Computed values

When CuAuO2 (#166) is calculated with DFT-r2SCAN, the volume per atom is 14.2 Å3/atom. We ran PET-OMat-S (machine-learned potential) on C38-type MnAlGe (-1% [001] uniaxial strain) and found that its energy relative to the unstrained structure is 0.969 meV/atom and its applied uniaxial stress (σ > 0 for tension) is -2.119 GPa. When HfZrTi2O8 (#25) (applied [001]–[010] shear of +1.5%) is calculated with DFT-PBE, the average electron effective mass is 0.72 m_e. We ran DFT-PBE on L12 Ni3Mn (Pm-3m) and found that its density of states within about 0.2 eV of the Fermi energy is 1.008 states/eV per atom, its electron spin polarization in an energy window around EF is 0.69 % and its maximum site-projected spin moment is 3.241 Bohr magnetons. As measured, Ni3Mn (Pm-3m) has an ordered moment of 3.2 μB (for Mn, ordered alloy). We ran PBE+D3(BJ) on a 2D sheet of BiSbSeTe2 and found that its ionisation energy is 5.11 eV. We ran PBE+D3(BJ) on ordered Mg0.75Zn0.25O (#166) (+0.5% [0001] uniaxial strain) and found that its volume per atom is 9.5 Å3/atom. We ran DFT-PBE on ordered Cd0.5Zn0.5S (#156) (-1.2% isotropic strain within the (0001) plane) and found that its energy relative to the unstrained structure is 2.463 meV/atom and its mean in-plane stress (negative in compression) is -1.317 GPa. We ran DFT-r2SCAN on hcp Hf and found that its density of states within about 0.2 eV of the Fermi energy is 0.719 states/eV per atom.